First-principles data

Formula & Symmetry & System & Theory & Remark & Result \\
\hline
Mn on free-standing pristine 1L h-BN under +6% biaxial strain (tensile) & - & at the transition state for crossing the sheet & r²SCAN+rVV10 & - & perpendicular distance from the mid-plane of the sheet 0.00 Å; electrons lost by Mn according to Bader charge analysis 0.95 e; Hirshfeld spin moment of Mn 2.98 μB; net magnetic moment (spin) 3 μB; minimum Mn–N separation 1.93 Å; minimum Mn–B separation 1.99 Å \\
the gas-phase ligand exchange Ti(N(CH3)2)4 + AlI3 → Ti(N(CH3)2)3I + Al(N(CH3)2)I2 & - & - & ωB97M-V//ωB97X-D3(BJ) & not checked against measurements & enthalpy of reaction at 298 K -63.2 kJ mol⁻¹; Gibbs free energy of the products relative to the reactants at 100 °C and 1 bar -62.3 kJ mol⁻¹; Gibbs free energy of the products relative to the reactants at 200 °C and 1 bar -62.6 kJ mol⁻¹; Gibbs free energy of the products relative to the reactants at 300 °C and 1 bar -63.0 kJ mol⁻¹; Gibbs free energy of the products relative to the reactants at 400 °C and 1 bar -63.5 kJ mol⁻¹ \\
the reaction MoOCl4* → MoCl4* + O* on Mo(321) precovered with 10.8 NH per nm² & - & 1.11 nm² cell & harmonic transition-state theory on rev-vdW-DF2 & this method missed its lab check on clean surfaces' barriers; the layer rearranges into a higher form than its reference, and a lower one may exist; only an estimate, as no saddle converged; may be too fast, as any rise to the separated fragments isn't counted & log10 of the reactive uptake coefficient at 300 °C, excluding site blocking by the layer 0.0 \\
monoclinic indium gallium zinc oxide InGaZnO$_4$ & No. 10 & substitutional vanadium on the gallium site, Ga and Zn ordered in rows, charge 0, spin 1, about Cs symmetry, nucleus: In with 6 O at 2.15 to 2.21 Å, 3.63 Å from the atom with the most spin, mean of 2 alike & DD-PBE0 on HSE06 geometries & - & C$_Q$(¹¹⁵In) 150 MHz; N↑ − N↓ in the atom's Voronoi cell 0.002 electrons \\
the gas-phase ligand exchange Cu(iPr-amd) + SiH(CH3)3 → CuH + Si(CH3)3(N(C(CH3)(NCH(CH3)2))(CH(CH3)2)) & - & iPr-amd: N,N'-diisopropylacetamidinate & transition-state theory with Eckart tunneling on PW6B95-D3(BJ)//ωB97X-D3(BJ) & not checked against measurements & base-10 logarithm of the limiting high-pressure rate constant k$_∞$ in cm³ molecule⁻¹ s⁻¹ at 100 °C -17.7; base-10 logarithm of the limiting high-pressure rate constant k$_∞$ in cm³ molecule⁻¹ s⁻¹ at 200 °C -17.4; base-10 logarithm of the limiting high-pressure rate constant k$_∞$ in cm³ molecule⁻¹ s⁻¹ at 300 °C -17.2; base-10 logarithm of the limiting high-pressure rate constant k$_∞$ in cm³ molecule⁻¹ s⁻¹ at 400 °C -17.0 \\
CHCHCHCHC adsorbed on RuAl(110) exposing both Al and Ru atoms & - & - & rev-vdW-DF2 & - & smallest bond length between C of the adsorbate and Ru of the surface 1.99 Å; smallest bond length between C of the adsorbate and Al of the surface 2.20 Å; smallest bond length between H of the adsorbate and Ru of the surface 1.75 Å; maximum C-C bond length within the adsorbate 1.41 Å; largest C-H bond length inside the adsorbate 1.26 Å \\
tetragonal ordered Ge$_{0.25}$Si$_{0.75}$ & No. 115 & Pd$_{Si}$ center, at the 1c lattice site of an ordered alloy, surrounded by 4 silicon atoms averaging 2.36 Å from the site & DD-RSH-CAM & this method missed its lab check on levels & zero-phonon transition energy for electron capture by the q = +1 defect 0.66 eV \\
Mn_Si at the (131) twin boundary in C54 TiSi$_2$ & - & substituted atom: Si, distance to boundary plane: 0.5 Å, area per solute: 0.73 nm², axis convention: a < b < c & DFT (r2SCAN) & not checked against measurements & segregation energy from substitutional solution in the TiSi$_2$ bulk (negative when the solute is bound) -0.79 eV \\
diamond cubic Si & No. 227 & Au$_{Si}$–Li$_{i}$, charge -1, spin 1/2, about C1 symmetry, nucleus: Si with 4 Si at 2.33 to 2.36 Å, 5.92 Å from the atom with the most spin & hybrid DFT (HSE06) & - & N↑ − N↓ in the atom's Voronoi cell 0.027 electrons; s-orbital spin population in the atom's PAW sphere 0.002 electrons; p-orbital spin population in the atom's PAW sphere 0.010 electrons; d-orbital spin population in the atom's PAW sphere 0.001 electrons \\
Ge-O bond breaking by acid hydrolysis (H$_3$O⁺, aqueous) in the Ge(OGeH$_3$)$_2$(OH)-OGeH$_3$ cluster model of GeO$_2$ & - & 3 added explicit waters, c(etchant) = 1 mol/L, along the associative path & ωB97M-V/C-PCM//B3LYP-D4 & this method missed its lab check; in ωB97M-V/SMD it lies below a neighboring minimum, so is no barrier from that side; probably too high, as the hydronium must stay beside the bond & ΔG(separated reactants → TS2) at 25 °C (H transfer) 47.9 kJ mol⁻¹ \\
one adsorbed In atom on an Ir(111) substrate & - & - & RPBE & the same calculation in r2SCAN+rVV10 missed its lab check on barriers & minimum activation energy for surface diffusion by hopping 0.030 eV \\
fluorinated β-Ga2O3(010), with 11.6 F per nm² & - & ligand transfer F* + SiCl2(CH3)2 → Cl* + SiFCl(CH3)2, which hands Cl to a top Ga atom (originally bonded to 3 F and 2 O), 1.37 nm² cell & ωB97M-V//r²SCAN+rVV10 & r2SCAN+rVV10 missed its lab check on barriers; a more strongly bound state lies off this path; the ligand ends on another atom; the surface is metastable, as it has a lower form & highest overall barrier between any state and a later state, with the desorption step counted 0.39 eV \\